[r²SCAN] non-crystalline In-Zn oxide of metal composition In:Zn = 2:1, H atom (neighbours In at 1.87 Å (which has 5 O), In at 2.11 Å (5 O); nearest O at 2.40 and 2.50 Å) at an O vacancy holding one H (charge 0; as H on metal; the missing O was bonded to 4 In; nearest metals In at 2.0 Å, In at 2.2 Å, In at 2.2 Å, In at 2.7 Å and Zn at 3.6 Å) (remark: not checked against measurements; a learned potential made the glass; it may ionize in a larger cell; this form is never the stable one in HSE06): ¹H isotropic hyperfine coupling constant = 31.4 MHz, ¹H hyperfine coupling tensor principal component (smallest in magnitude) = 30.5 MHz, second-strongest principal hyperfine coupling to the hydrogen-1 nucleus = 30.8 MHz, principal value of A(¹H) with the largest magnitude = 32.8 MHz
[r²SCAN+rVV10] lone tin atom on a free-standing one-layer 1T-HfS2 membrane with one missing S atom in the top face, transition state for permeation through the layer: energy cost of deforming the sheet = 4.23 eV
[r²SCAN] non-crystalline In–Ga–Zn oxide with [In]:[Ga]:[Zn] = 2:1:1, In atom (with a share of the trapped electrons; neighbours O at 2.06, 2.08 and 2.18 Å; nearest metal In at 2.81 Å; 1.26 Å from the defect) at an O vacancy (charge 0; the missing O was bonded to 2 In and 2 Zn; nearest metals In at 1.3 Å, In at 1.8 Å, Zn at 2.3 Å, Zn at 2.7 Å and Ga at 3.5 Å) (remark: such values missed their lab check, which had only other elements; a learned potential made the glass; includes a lasting rearrangement of the glass; the sign means little, as η is near 1): QCC C_Q for In-115 = 254 MHz, electric-field-gradient (EFG) asymmetry η = 0.94
[HSE] near-interfacial V_O defect with one F atom added, a-HfO2 on a-InGaZn4O7, a-InGaZn4O7 side of interface 1, d = 0.6 Å (remark: one site in one model; a nearby site is lower; a lower state of another sort isn't counted; includes a wider rearrangement of the stack; a lower structure may be missing; not checked against measurements): binding energy (positive if bound) relative to interstitial F 6.1 Å into the amorphous InGaZn4O7, Fermi level at the VBM of amorphous InGaZn4O7 = 1.75 eV, fluorine binding energy with respect to interstitial F 6.1 Å into amorphous InGaZn4O7 (positive = bound), Fermi level in the middle of the amorphous InGaZn4O7 band gap = 1.75 eV, binding energy (positive if bound) relative to interstitial F 6.1 Å into the amorphous InGaZn4O7, Fermi level at the CBM of amorphous InGaZn4O7 = 1.75 eV
[scalar-relativistic r²SCAN] Ti–Cr pair (neutral atoms, isolated), zero of energy at infinitely separated atoms, lowest electronic state obtained (remark: not checked against measurements; r2SCAN's free Ti atom has a configuration that isn't the lowest in CCSD(T)): pair interaction energy at an interatomic distance of 1.4 Å = 3.280 eV, pair interaction energy at an interatomic distance of 1.5 Å = 0.894 eV, pair interaction energy at an interatomic distance of 1.6 Å = -0.074 eV, pair interaction energy at an interatomic distance of 1.8 Å = -0.741 eV
[PBEsol ΔSCF on r²SCAN geometries] α-quartz SiO2 (P3221), S on O's site next to a vacancy of Si, charge -2, atom: O with 1 Si at 1.62 Å and 1 S at 1.71 Å, 1.4 Å from the defect (remark: such values missed their lab check): change in oxygen 1s binding energy from its perfect-crystal value = -2.20 eV
[ωB97X-D3(BJ)] product complex of the gas-phase protolysis Ni(CH2CHCH2)Cp + HI → Ni(CH2CHCH2)I + CpH, spin multiplicity 1: distance between the H and C atoms that become bonded in the reaction = 1.10 Å, H-C Mayer bond order (bond formed by the reaction) = 0.91
[transition-state theory on r²SCAN+rVV10 (no better than guessing on published processes)] bare W(110) vs. amorphous Si3N4 (4.3 nm⁻² NH2, 4.3 nm⁻² NH), initial uptake of tetrakis(dimethylamido)hafnium after the inhibitor CF3COOH (100 Pa; a layer with a one-molecule gap in each cell wherever it stays), precursor partial pressure 10 Pa (remark: this method missed its lab check on sticking probabilities; first steps on ideal surfaces, not a film's selectivity; one patch of a glass that a learned potential made; the slab has a lower form; this approach missed its lab check on selectivity; uptake on Si3N4 is rough; uptake on W(110) is rough): log10(R_W(110)/R_Si3N4) for uptake at 150 °C = 8.6, log10(R_W(110)/R_Si3N4) for uptake at 250 °C = 8.8, log10(R_W(110)/R_Si3N4) for uptake at 350 °C = 8.9